Compound  Symmetry  System  Theory  Density of states within about 0.2 eV of the Fermi level [states/eV per atom]
Ga5PSb4  R3m  on the lattice of In5PSb4  HSE06  0.042